{"compound": "a single Cl adatom on bare NiSi(010), in the setting Pnma, whose b is the shortest axis", "method": "rev-vdW-DF2", "remark": "not checked against measurements; probably depends on the cell's size; the thin slab distorts; the surface is metastable, as it has a lower form", "Eb of the adatom relative to the free atom (negative = bound) [eV]": -3.712}
{"compound": "a-SiO2 with an OH site density of 4.1 sites/nm²", "system": "Mo(CO)6 adsorbed on a full inhibitor layer of bis(dimethylamino)dimethylsilane (bound by SiMe2(NMe2)2 + H* → SiC4H12N* + C2H7N; 2.1 per nm²), lateral cell area 1.45 nm², under 10 Pa of gas", "method": "transition-state theory on ωB97M-V//r2SCAN+rVV10", "remark": "not checked against measurements; one patch of a glass that a learned potential made; the slab has a lower form; with estimated vibrations", "log10 of the equilibrium fractional coverage of the molecular (non-dissociated) precursor state at 250 °C, ignoring its reactions": -7.5}
{"compound": "Mo(110) slab, initially bare, with F surface coverage of 7.2 atoms per square nanometre", "system": "removal of one surface atom as MoF4(g), periodic surface cell, 0.84 nm² in area", "method": "r2SCAN+rVV10", "remark": "not checked against measurements; an upper bound", "lowest removal energy found among the sites, with any ligands supplied by the surface [eV]": 7.93}
{"compound": "gas-phase dissociative ionization e⁻ + Mo(tBu)Cl5 → Mo(tBu)Cl4⁺ (as loosely held pieces) + Cl + 2 e⁻", "method": "PBE0-D3(BJ)//ωB97X-D3(BJ)", "remark": "not checked against measurements; the neutral has a lower form", "thermodynamic threshold energy at 0 K [eV]": 8.31}
{"compound": "amorphous 1:3:2 indium-gallium-zinc oxide", "system": "O atom (bonded to 1 Ga and 2 Zn at 1.85 to 1.93 Å), defect-free, melt-quenched sample 2", "method": "r2SCAN meta-GGA", "remark": "such values missed their lab check; a learned potential made the glass", "¹⁷O C_Q [MHz]": 4.13, "asymmetry parameter of the nuclear quadrupole interaction": 0.86}
{"compound": "the gas-phase dissociation SiHEt → SiH + C2H5", "method": "PBE0-D3(BJ)//ωB97X-D3(BJ)", "remark": "not checked against measurements", "bond dissociation energy at 0 K [eV]": 2.88}
{"compound": "am-Ga2O3", "system": "O atom (neighbours Ga at 1.89 Å (which has 5 O), Ga at 1.90 Å (4 O), Ga at 1.93 Å (4 O); 3.84 Å from the defect) at an O vacancy (charge +2; the missing O was bonded to 3 Ga; nearest metals Ga at 1.7 Å, Ga at 2.0 Å, Ga at 2.0 Å, Ga at 3.0 Å and Ga at 3.5 Å), 1 eV smearing, energy calibration from the experimental ZnO peak position", "method": "LAK with a full core hole on r2SCAN geometries", "remark": "such values missed their lab check; a learned potential made the glass; includes a lasting rearrangement of the glass", "onset energy of the oxygen K-edge NEXAFS spectrum at the 0.25 Mb level [eV]": 532.96, "intensity-weighted mean energy of the O K-edge absorption (528–548 eV) [eV]": 538.60, "energy position of peak 1 of 3 in the O K-edge X-ray absorption near-edge structure [eV]": 534.8, "O K-edge absorption peak energy (2nd of 3 peaks) [eV]": 539.2, "O K-edge XANES peak position (peak 3 of 3) [eV]": 543.5}
{"compound": "monoclinic ZrO2", "space_group": "P2_1/c, no. 14", "system": "Sn_Zr, charge +1, spin 1/2, about C1 symmetry, nucleus: O with 3 Zr at 2.04 to 2.18 Å, 2.87 Å from the atom with the most spin", "method": "r2SCAN on HSE06 geometries", "remark": "in a test radical the isotropic part was over 25% off the all-electron value", "¹⁷O isotropic hyperfine coupling constant [MHz]": -8.14, "¹⁷O dipolar hyperfine coupling T (A∥ = a_iso + 2T) [MHz]": -9.15}
{"compound": "single Ga adatom on free-standing pristine graphene", "method": "r2SCAN+rVV10", "remark": "not checked against measurements", "trans-sheet penetration energy barrier measured from the as-landed position [eV]": 9.89}
{"compound": "a-InZnO (In:Zn = 1:1)", "system": "H atom (neighbours Zn at 1.75 Å (which has 3 O), Zn at 1.82 Å (4 O), Zn at 2.17 Å (4 O); nearest O at 2.74 and 2.79 Å) at an O vacancy holding one H (charge +1; as H on metal; the missing O was bonded to 1 In and 3 Zn; nearest metals Zn at 1.9 Å, Zn at 2.0 Å, Zn at 2.2 Å, In at 2.4 Å and Zn at 3.0 Å)", "method": "r2SCAN meta-GGA", "remark": "such values missed their lab check, which had only other elements; a learned potential made the glass; the sign means little, as η is near 1", "²H NMR quadrupolar coupling parameter C_Q [MHz]": 0.025, "asymmetry parameter of the nuclear quadrupole interaction": 0.87}
{"compound": "dipolar dissociation (DD) channel e⁻ + SbFCl → F⁻ + [SbCl]⁺ + e⁻ (gas phase)", "method": "CCSD(T)//ωB97X-D3(BJ)", "remark": "not checked against measurements", "thermodynamic threshold energy at 0 K [eV]": 9.39}
{"compound": "InAs (indium arsenide)", "space_group": "F-43m, no. 216", "system": "shifted (110) antiphase boundary, translation state displaced in-plane from the ideal structure, recurring with a period of 30 Å", "method": "r2SCAN meta-GGA", "remark": "not checked against measurements; a shift away from the gap comes only from the repetition", "computed BGN [eV]": 0.055, "ΔE_VBM (E_VBM minus that of the perfect crystal) [eV]": 0.136, "conduction band minimum relative to that of the pristine bulk [eV]": 0.080}
{"compound": "InGaZnO4 (indium gallium zinc oxide)", "space_group": "P2/m, no. 10", "system": "V_Zn-Si_Ga pair, Ga and Zn ordered in rows, charge 0, spin 1/2, about C1 symmetry, nucleus: In with 6 O at 2.10 to 2.28 Å, 4.59 Å from the atom with the most spin", "method": "HSE06 hybrid DFT", "remark": "this charge is never the stable one; the isotropic part lacks core polarization", "¹¹⁵In hyperfine A-tensor eigenvalue with the smallest absolute value [MHz]": -12.9, "intermediate-magnitude principal value of the ¹¹⁵In hyperfine tensor [MHz]": -14.1, "¹¹⁵In hyperfine A-tensor eigenvalue with the largest absolute value [MHz]": -14.3}
{"compound": "reaction Ir(EtCp)(cod)* → Ir(cod)* + (EtCp)* on Ir(111) precovered with 1.2 (EtCp) per nm²", "system": "1.61 nm² cell, cod: 1,5-cyclooctadiene", "method": "RPBE//rev-vdW-DF2", "remark": "the barrier may be too high, as the path starts above the reactants' lowest state; the saddle is mainly another motion than the bond's breaking; it binds differently on the clean surface; the clean surface's value is doubtful", "ΔΔE_TS (covered − clean, each vs. gas phase) [eV]": 0.77}
{"compound": "boron-doped wurtzite AlN (8.33% of cation sites)", "system": "(0001)-oriented film at -2% epitaxial strain, biaxial, one Al44B4N48 special quasirandom structure, uniform switching through the hexagonal layered (h-BN-type) phase", "method": "DFT (PBEsol)", "½ΔP on switching, c-axis component [μC cm⁻²]": 147.6}
{"compound": "bare W(110)", "system": "reaction Mo(CO)6 → Mo(CO)6* (between the inhibitors) at a full inhibitor layer of isopropanol (bound by iPrOH → C3H7O* + ½ H2; 4.0 per nm²), less one molecule per cell,, 1.48 nm² cell, gas at 10 Pa", "method": "transition-state theory on optB88-vdW//r2SCAN+rVV10", "remark": "not checked against measurements; from a constrained structure, not a true saddle; the inhibitors move aside, over an unknown barrier; the top may be a constrained point on the way into the layer; with estimated vibrations", "common logarithm of the forward reaction rate coefficient (per second, from the adsorbed state) at 250 °C": 3.8}
{"compound": "clean copper (111) versus OH-terminated amorphous Al2O3 (7.2 OH/nm²)", "system": "initial uptake of HfCl4 after the inhibitor 3-hexyne (100 Pa; a layer with a one-molecule gap in each cell wherever it stays), P_prec = 10 Pa", "method": "transition-state theory on rev-vdW-DF2//r2SCAN+rVV10 (no better than guessing on published processes)", "remark": "this method missed its lab check on sticking probabilities; first steps on ideal surfaces, not a film's selectivity; one patch of a glass that a learned potential made; the limits are for a further step that takes 1 s or no time; the slab has a lower form; this approach missed its lab check on selectivity; uptake on Al2O3 may be too high", "lower limit of log10 r_uptake(Cu(111)) − log10 r_uptake(Al2O3) at 150 °C": -8.8, "lower limit of log10 r_uptake(Cu(111)) − log10 r_uptake(Al2O3) at 350 °C": -11.1, "upper estimate of log10 of the uptake rate on Cu(111) relative to Al2O3 at 150 °C": 0.0, "upper estimate of log10 of the uptake rate on Cu(111) relative to Al2O3 at 350 °C": -0.1}
{"compound": "bare (111)-oriented copper surface", "system": "surface Cu atom (bonded to 9 Cu, and to Si of the adsorbate; level with the adsorbate-free surface's top heavy atom; Cu-Cu 2.49 to 2.60 Å, Cu-adsorbate Si 2.27 Å) beside reacted SiH3Cl (split into ClH2Si (on Cu) and H (on Cu)), coverage = 1.14/nm2", "method": "RPBE ΔSCF on r2SCAN+rVV10 geometries", "remark": "its lab check passed, but had no case like this; other products may be lower", "binding energy Eb of the copper 2p3/2 level with respect to the Fermi energy after calibration to one experimental line [eV]": 933.12, "binding energy offset of the copper 2p3/2 photoemission peak from the substrate's own peak [eV]": 0.31}
{"compound": "isolated system of one neutral nickel atom and one neutral tungsten atom", "system": "lowest-lying state found, taken as positive with the positive pole at W", "method": "scalar-relativistic r2SCAN", "electric dipole moment at an internuclear distance of 1.4 Å [D]": 1.61, "electric dipole moment at an internuclear distance of 1.5 Å [D]": 1.51, "electric dipole moment at an internuclear distance of 1.6 Å [D]": 1.37, "electric dipole moment at an internuclear distance of 1.8 Å [D]": 1.01, "electric dipole moment at an internuclear distance of 2 Å [D]": 0.79}
{"compound": "α-Al2O3", "space_group": "R-3c", "system": "Zr on Al's site, charge -1, spin 1, about C3 symmetry, nucleus: Zr with 6 O at 2.12 to 2.23 Å, part of the defect and with the most spin", "method": "DD-PBE0 on HSE06 geometries", "remark": "hardly checked against measurements for such a metal; much of the isotropic part may be the PAW potential's error; the isotropic part is numerically unsure by about 3 MHz; the orbital term is left out, and may be large; the isotropic part lacks core polarization", "isotropic component of the ⁹¹Zr hyperfine tensor [MHz]": 151}
{"compound": "HCl adsorbed on AlN(10-10) carrying a single NH2 on every top-layer Al and a single H on every top-layer N", "system": "molecular adsorbate, areal density 1.08 nm⁻²", "method": "r2SCAN+rVV10", "remark": "not checked against measurements; at best metastable, as a reacted form is lower in r2SCAN+rVV10", "E_slab+ads − E_slab − E_ads,free [eV]": -0.18}
{"compound": "amorphous 10:1:1 indium-gallium-zinc oxide", "system": "O atom (bonded to 3 In and 1 Zn at 1.98 to 2.32 Å), defect-free, melt-quenched sample 3", "method": "r2SCAN meta-GGA", "remark": "such values missed their lab check; a learned potential made the glass", "¹⁷O C_Q [MHz]": -2.80, "asymmetry parameter of the nuclear quadrupole interaction": 0.51}
{"compound": "ZrN (zirconium nitride)", "space_group": "Fm-3m, no. 225", "system": "Cl_i, Cl_N plus the kicked-out N atom, p_HCl = p_H2 = 1 bar, competing compounds not considered", "method": "r2SCAN+rVV10 on rescaled r2SCAN geometries", "remark": "not checked against measurements; the small cell strains the interstitial, raising its energy", "log10 of the chlorine solubility (atoms per host atom) at 100 °C": -102.9, "log10 of the chlorine solubility (atoms per host atom) at 400 °C": -59.2, "log10 of the chlorine solubility (atoms per host atom) at 800 °C": -38.8}
{"compound": "β-Si3N4(0001) with 6.0 NH2/nm² and 6.0 NH/nm²", "system": "band of the bend of CH bonded to two C and Hf (mixed with the C-C stretch of CH bonded to two C and Hf; the highest in wavenumber of 5 such; one mode per cell) at the reacting site after the step N-H* + Hf(MeCp)2Me(OMe) → N-Hf(MeCp)2(OMe)* + CH4, computational cell 1.5 nm² in area", "method": "DFT (PBEsol)", "remark": "not checked against measurements; the product may have lower forms", "infrared intensity I⊥ (per cell, field perpendicular to the surface plane) [km/mol]": 1.0}